DFT results

Compound, System, Method, Remark, Result
underdense amorphous InGaZnO4 of density 4.75 g/cm³, "O atom (bonded to 1 In, 1 Ga and 1 Zn; 3.71 Å from the defect) at an O vacancy holding one H (charge -1; as H on metal; the missing O was bonded to 2 In, 1 Ga and 1 Zn; nearest metals Zn at 2.1 Å, Ga at 2.2 Å, In at 2.6 Å, Ga at 3.2 Å and In at 3.2 Å)", DFT (r2SCAN), "such values missed their lab check; a learned potential made the glass; it may ionize in a larger cell; metals trap two of the electrons, and in HSE06 such forms are almost never as stable as charge +1; includes a lasting rearrangement of the glass", C_Q(¹⁷O) 4.89 MHz; η (EFG) 0.39
amorphous InGaO_x (In/Ga = 3/1), "O atom (bonded to 4 In; 3.09 Å from the defect) at an O vacancy holding two H (charge 0; as two H on metals; the missing O was bonded to 3 In; nearest metals In at 1.9 Å, In at 2.1 Å, In at 2.1 Å, In at 3.7 Å and In at 3.7 Å)", HSE06 on r²SCAN geometries, such values missed their lab check; a learned potential made the glass, C_Q(¹⁷O) -1.66 MHz
amorphous Ga-Zn oxide (Ga:Zn = 1:1), "O atom (bonded to 1 Ga and 2 Zn at 1.80 to 1.93 Å), defect-free, quenched sample 2", DFT (r2SCAN), such values missed their lab check; a learned potential made the glass, C_Q(¹⁷O) 5.35 MHz; η (EFG) 0.46
Ga2O3 with an amorphous structure, "O atom (bonded to 3 Ga; 3.67 Å from the defect) at an O vacancy holding one H (charge -1; as H on metal; the missing O was bonded to 3 Ga; nearest metals Ga at 1.8 Å, Ga at 1.9 Å, Ga at 2.4 Å, Ga at 3.3 Å and Ga at 3.6 Å)", DFT (r2SCAN), "such values missed their lab check; a learned potential made the glass; metals trap two of the electrons, and in HSE06 such forms are almost never as stable as charge +1", C_Q(¹⁷O) 4.08 MHz; η (EFG) 0.09
amorphous InZnO_x (In/Zn = 1/3), "O atom (bonded to 1 In and 2 Zn at 1.89 to 2.12 Å), pristine, quenched model 4", r²SCAN with semicore states, such values missed their lab check; a learned potential made the glass, C_Q(¹⁷O) -3.68 MHz
amorphous In-Ga-Zn oxide (In:Ga:Zn = 1:1:2), "O atom (bonded to 3 In and 1 Zn; 3.01 Å from the defect) at an O vacancy (charge +2; the missing O was bonded to 1 Ga and 2 Zn; nearest metals Zn at 1.9 Å, Zn at 2.1 Å, Ga at 2.6 Å, Ga at 3.1 Å and Zn at 3.2 Å)", HSE06 on r²SCAN geometries, such values missed their lab check; a learned potential made the glass, C_Q(¹⁷O) 3.79 MHz
"amorphous multicomponent oxide with In, Ga and Zn cations in a mole ratio of 3:1:2", "O atom (bonded to 2 In and 1 Ga; 3.17 Å from the defect) at an O vacancy holding one H (charge +1; as H on metal; the missing O was bonded to 3 In; nearest metals In at 2.0 Å, In at 2.0 Å, In at 2.2 Å, Ga at 3.5 Å and Zn at 3.7 Å)", DFT (r2SCAN), such values missed their lab check; a learned potential made the glass, C_Q(¹⁷O) 4.82 MHz; η (EFG) 0.56
"amorphous multicomponent oxide with In, Ga and Zn cations in a mole ratio of 4:1:1", "O atom (bonded to 3 In; 2.31 Å from the defect) at an O vacancy holding one H (charge +1; as H on metal; the missing O was bonded to 4 In; nearest metals In at 2.0 Å, In at 2.1 Å, In at 2.2 Å, In at 2.8 Å and In at 3.7 Å)", DFT (r2SCAN), such values missed their lab check; a learned potential made the glass, C_Q(¹⁷O) 4.30 MHz; η (EFG) 0.69
"amorphous multicomponent oxide with In, Ga and Zn cations in a mole ratio of 4:2:3", "O atom (bonded to 1 In, 1 Ga and 2 Zn at 1.92 to 2.37 Å), pristine, quenched model 4", LAK on r²SCAN geometries, such values missed their lab check; a learned potential made the glass, C_Q(¹⁷O) -2.01 MHz
amorphous InGaO_x (In/Ga = 1/1), "O atom (bonded to 3 In and 1 Ga; 2.89 Å from the defect) at an O vacancy holding one H (charge +1; as H on metal; the missing O was bonded to 4 In; nearest metals In at 2.2 Å, In at 2.3 Å, In at 2.4 Å, In at 2.5 Å and In at 3.7 Å)", DFT (r2SCAN), such values missed their lab check; a learned potential made the glass, C_Q(¹⁷O) 2.69 MHz; η (EFG) 0.51
"amorphous multicomponent oxide with In, Ga and Zn cations in a mole ratio of 3:1:1", "O atom (bonded to 3 In and 1 Ga; 3.68 Å from the defect) at interstitial H (charge -1; as H on metal; nearest metals In at 1.8 Å, Ga at 1.8 Å, In at 3.1 Å, Ga at 3.1 Å and In at 3.4 Å)", DFT (r2SCAN), "such values missed their lab check; a learned potential made the glass; usually not the lowest form at this charge; the sign means little, as η is near 1", C_Q(¹⁷O) -2.48 MHz; η (EFG) 1
"amorphous multicomponent oxide with In, Ga and Zn cations in a mole ratio of 2:2:1", "O atom (bonded to 2 In and 1 Zn at 1.88 to 2.15 Å), pristine, quenched model 7", r²SCAN with semicore states, such values missed their lab check; a learned potential made the glass, C_Q(¹⁷O) 3.76 MHz
amorphous In-Zn oxide (In:Zn = 1:1), "O atom (bonded to 1 In and 3 Zn; 2.44 Å from the defect) at interstitial H (charge -1; as H on metal; nearest metals Zn at 1.7 Å, In at 1.8 Å, Zn at 2.7 Å, Zn at 2.8 Å and Zn at 2.8 Å)", HSE06 on r²SCAN geometries, such values missed their lab check; a learned potential made the glass; usually not the lowest form at this charge, C_Q(¹⁷O) -3.42 MHz
"amorphous multicomponent oxide with In, Ga and Zn cations in a mole ratio of 5:1:3", "O atom (bonded to 3 In and 1 Zn; 3.89 Å from the defect) at interstitial H (charge -1; as a hydroxyl; nearest metals In at 2.5 Å, In at 2.6 Å, In at 2.6 Å, In at 2.7 Å and Zn at 3.4 Å)", HSE06 on r²SCAN geometries, "such values missed their lab check; a learned potential made the glass; it may ionize in a larger cell; metals trap two of the electrons, and in HSE06 such forms are almost never as stable as charge +1; includes a lasting rearrangement of the glass", C_Q(¹⁷O) -2.25 MHz
"amorphous multicomponent oxide with In, Ga and Zn cations in a mole ratio of 10:1:1", "O atom (bonded to 2 In, 1 Ga and 1 Zn; 2.43 Å from the defect) at interstitial H (charge -1; as H on metal; nearest metals In at 1.9 Å, In at 1.9 Å, In at 2.4 Å, Zn at 2.7 Å and In at 3.0 Å)", DFT (r2SCAN), such values missed their lab check; a learned potential made the glass; usually not the lowest form at this charge, C_Q(¹⁷O) 2.39 MHz; η (EFG) 0.74
"amorphous multicomponent oxide with In, Ga and Zn cations in a mole ratio of 3:2:1", "O atom (bonded to 1 In, 1 Ga and 1 Zn; 3.83 Å from the defect) at an O vacancy (charge +2; the missing O was bonded to 2 In and 1 Zn; nearest metals In at 2.3 Å, In at 2.6 Å, Zn at 2.8 Å, Ga at 2.9 Å and Ga at 3.4 Å)", LAK on r²SCAN geometries, such values missed their lab check; a learned potential made the glass, C_Q(¹⁷O) -4.70 MHz
"amorphous multicomponent oxide with In, Ga and Zn cations in a mole ratio of 2:1:1", "O atom (bonded to 3 In; to 3 In and 1 Zn without the defect; 3.32 Å from the defect) at an O vacancy holding one H (charge -1; as H on metal; the missing O was bonded to 3 In and 1 Zn; nearest metals Zn at 1.8 Å, In at 2.2 Å, In at 2.7 Å, In at 2.8 Å and In at 3.4 Å)", DFT (r2SCAN), "such values missed their lab check; a learned potential made the glass; it may ionize in a larger cell; metals trap two of the electrons, and in HSE06 such forms are almost never as stable as charge +1", C_Q(¹⁷O) 5.08 MHz; η (EFG) 0.36
amorphous In-Ga-Zn oxide (In:Ga:Zn = 1:2:1), "O atom (bonded to 2 In and 1 Ga; 2.92 Å from the defect) at interstitial H (charge -1; as H on metal; nearest metals Ga at 1.6 Å, Ga at 2.4 Å, Ga at 2.7 Å, Ga at 2.8 Å and Zn at 3.4 Å)", LAK on r²SCAN geometries, such values missed their lab check; a learned potential made the glass; usually not the lowest form at this charge, C_Q(¹⁷O) 5.67 MHz
amorphous InZnO_x (In/Zn = 2/1), "O atom (bonded to 3 In and 1 Zn; to 2 In and 1 Zn without the defect; 3.42 Å from the defect) at interstitial H (charge -1; as a hydroxyl; nearest metals In at 2.5 Å, In at 2.8 Å, In at 2.8 Å, In at 3.1 Å and In at 3.4 Å)", DFT (r2SCAN), "such values missed their lab check; a learned potential made the glass; metals trap two of the electrons, and in HSE06 such forms are almost never as stable as charge +1; includes a lasting rearrangement of the glass", C_Q(¹⁷O) 2.73 MHz; η (EFG) 0.72
In2O3 with an amorphous structure, "O atom (bonded to 4 In; 3.39 Å from the defect) at interstitial H (charge -1; as H on metal; nearest metals In at 1.8 Å, In at 2.0 Å, In at 2.5 Å, In at 3.3 Å and In at 3.7 Å)", HSE06 on r²SCAN geometries, such values missed their lab check; a learned potential made the glass; usually not the lowest form at this charge, C_Q(¹⁷O) 3.66 MHz
"amorphous multicomponent oxide with In, Ga and Zn cations in a mole ratio of 1:3:6", "O atom (bonded to 1 Ga and 3 Zn; 3.93 Å from the defect) at interstitial H (charge +1; as a hydroxyl; nearest metals Ga at 2.4 Å, Zn at 2.4 Å, Zn at 2.6 Å, Ga at 3.2 Å and Zn at 3.4 Å)", LAK on r²SCAN geometries, such values missed their lab check; a learned potential made the glass, C_Q(¹⁷O) -2.35 MHz